Crystal & Symmetry & Case & Functional & Result \\
\hline
MgYAlSi2 & P3m1 & - & PET-OMat-S (machine-learned potential) & V/N 21.4 Å³ per atom \\
magnesium zinc telluride (Mg2Zn3Te5) & No. 119 & +1.5% uniaxial strain parallel to [110] & r²SCAN+D4 & strain energy E_s 0.710 meV atom⁻¹; σ (uniaxial, tension positive) 0.511 GPa \\